First-principles data

Task: estimate the G0W0@ωB97X-D3(BJ)//ωB97X-D3(BJ) result for gaseous In(O2CH) (name: (formato)indium) (remark: not checked against measurements).
Answer: binding energy of occupied level 8 (counted from the highest, with levels of like energy grouped) 24.8 eV, binding energy of occupied level 9 (counted from the highest, with levels of like energy grouped) 30.0 eV and binding energy of occupied level 10 (counted from the highest, with levels of like energy grouped) 33.0 eV

Task: estimate the G0W0@ωB97X-D3(BJ)//ωB97X-D3(BJ) result for gaseous MeNHNH2 (name: methylhydrazine) (remark: not checked against measurements).
Answer: binding energy of occupied level 8 (counted from the highest, with levels of like energy grouped) 21.9 eV, binding energy of occupied level 9 (counted from the highest, with levels of like energy grouped) 25.3 eV and binding energy of occupied level 10 (counted from the highest, with levels of like energy grouped) 30.1 eV

Q: What does G0W0@ωB97X-D3(BJ)//ωB97X-D3(BJ) give for gaseous AlMeBr2 (name: dibromo(methyl)aluminium) (remark: not checked against measurements)?
A: The binding energy of occupied level 8 (counted from the highest, with levels of like energy grouped) is 14.6 eV, the binding energy of occupied level 9 (counted from the highest, with levels of like energy grouped) is 22.7 eV and the binding energy of occupied level 10 (counted from the highest, with levels of like energy grouped) is 24.1 eV.

Q: What does G0W0@ωB97X-D3(BJ)//ωB97X-D3(BJ) give for gaseous ZnCl(NEtMe) (name: chloro(ethylmethylamido)zinc) (remark: not checked against measurements)?
A: The binding energy of occupied level 8 (counted from the highest, with levels of like energy grouped) is 14.6 eV, the binding energy of occupied level 9 (counted from the highest, with levels of like energy grouped) is 15.3 eV, the binding energy of occupied level 10 (counted from the highest, with levels of like energy grouped) is 15.7 eV, the binding energy of occupied level 11 (counted from the highest, with levels of like energy grouped) is 16.1 eV, the binding energy of occupied level 12 (counted from the highest, with levels of like energy grouped) is 17.6 eV and the binding energy of occupied level 13 (counted from the highest, with levels of like energy grouped) is 17.7 eV.

Task: estimate the G0W0@ωB97X-D3(BJ)//ωB97X-D3(BJ) result for gaseous SbF5 (name: antimony pentafluoride) (remark: not checked against measurements).
Answer: binding energy of occupied level 8 (counted from the highest, with levels of like energy grouped) 38.1 eV and binding energy of occupied level 9 (counted from the highest, with levels of like energy grouped) 38.9 eV

Q: What does G0W0@ωB97X-D3(BJ)//ωB97X-D3(BJ) give for gaseous SnF2(NH2)2 (name: diamidodifluorotin) (remark: not checked against measurements)?
A: The binding energy of occupied level 8 (counted from the highest, with levels of like energy grouped) is 27.3 eV and the binding energy of occupied level 9 (counted from the highest, with levels of like energy grouped) is 35.5 eV.

Q: What does G0W0@ωB97X-D3(BJ)//ωB97X-D3(BJ) give for gaseous GaH3(py) (name: trihydrido(pyridine)gallium) (remark: not checked against measurements)?
A: The binding energy of occupied level 8 (counted from the highest, with levels of like energy grouped) is 14.8 eV, the binding energy of occupied level 9 (counted from the highest, with levels of like energy grouped) is 15.8 eV, the binding energy of occupied level 10 (counted from the highest, with levels of like energy grouped) is 17.1 eV, the binding energy of occupied level 11 (counted from the highest, with levels of like energy grouped) is 17.2 eV, the binding energy of occupied level 12 (counted from the highest, with levels of like energy grouped) is 18.8 eV and the binding energy of occupied level 13 (counted from the highest, with levels of like energy grouped) is 21.5 eV.

Task: estimate the G0W0@ωB97X-D3(BJ)//ωB97X-D3(BJ) result for gaseous InMeCl2 (name: dichloro(methyl)indium) (remark: not checked against measurements).
Answer: binding energy of occupied level 8 (counted from the highest, with levels of like energy grouped) 22.8 eV, binding energy of occupied level 9 (counted from the highest, with levels of like energy grouped) 23.7 eV, binding energy of occupied level 10 (counted from the highest, with levels of like energy grouped) 24.4 eV, binding energy of occupied level 11 (counted from the highest, with levels of like energy grouped) 25.7 eV, binding energy of occupied level 12 (counted from the highest, with levels of like energy grouped) 25.8 eV and binding energy of occupied level 13 (counted from the highest, with levels of like energy grouped) 25.9 eV

Task: estimate the G0W0@ωB97X-D3(BJ)//ωB97X-D3(BJ) result for gaseous ZnEt2(AsH3) (name: (arsine)diethylzinc) (remark: not checked against measurements).
Answer: binding energy of occupied level 8 (counted from the highest, with levels of like energy grouped) 14.2 eV, binding energy of occupied level 9 (counted from the highest, with levels of like energy grouped) 14.6 eV, binding energy of occupied level 10 (counted from the highest, with levels of like energy grouped) 14.6 eV, binding energy of occupied level 11 (counted from the highest, with levels of like energy grouped) 15.9 eV, binding energy of occupied level 12 (counted from the highest, with levels of like energy grouped) 16.0 eV and binding energy of occupied level 13 (counted from the highest, with levels of like energy grouped) 19.4 eV

Q: What does G0W0@ωB97X-D3(BJ)//ωB97X-D3(BJ) give for gaseous ZnMe(OSiMe3) (name: methyl(trimethylsiloxo)zinc) (remark: not checked against measurements)?
A: The binding energy of occupied level 8 (counted from the highest, with levels of like energy grouped) is 14.2 eV, the binding energy of occupied level 9 (counted from the highest, with levels of like energy grouped) is 14.3 eV, the binding energy of occupied level 10 (counted from the highest, with levels of like energy grouped) is 15.3 eV, the binding energy of occupied level 11 (counted from the highest, with levels of like energy grouped) is 17.2 eV, the binding energy of occupied level 12 (counted from the highest, with levels of like energy grouped) is 17.5 eV and the binding energy of occupied level 13 (counted from the highest, with levels of like energy grouped) is 21.8 eV.

Q: What does G0W0@ωB97X-D3(BJ)//ωB97X-D3(BJ) give for gaseous SbBr3 (name: antimony tribromide) (remark: not checked against measurements)?
A: The binding energy of occupied level 8 (counted from the highest, with levels of like energy grouped) is 25.0 eV.

Task: estimate the G0W0@ωB97X-D3(BJ)//ωB97X-D3(BJ) result for gaseous ZnEt2(NCMe) (name: (acetonitrile)diethylzinc) (remark: not checked against measurements).
Answer: binding energy of occupied level 8 (counted from the highest, with levels of like energy grouped) 13.4 eV, binding energy of occupied level 9 (counted from the highest, with levels of like energy grouped) 13.7 eV, binding energy of occupied level 10 (counted from the highest, with levels of like energy grouped) 14.1 eV, binding energy of occupied level 11 (counted from the highest, with levels of like energy grouped) 14.2 eV, binding energy of occupied level 12 (counted from the highest, with levels of like energy grouped) 14.7 eV and binding energy of occupied level 13 (counted from the highest, with levels of like energy grouped) 15.4 eV